DFT results

Task: estimate the HSE06 result for Ta3VSb12O32 in P1.
Answer: calculated bandgap 3.20 eV

Q: What does LDA give for ordered Zr0.5Ti0.5C in R-3m, #166?
A: The bulk modulus K is 260 GPa.

Task: estimate the r2SCAN result for Pr7Ni3 in P6_3mc, #186 (remark: 4f moments left out).
Answer: magnetization M 0.00 Bohr magnetons per atom

Task: estimate the r2SCAN result for a neutral rhodium monovacancy (V_{Rh}) in Gd2RhAg in P4/mmm, #123 (at the Rh-rich extreme).
Answer: defect formation energy 1.76 eV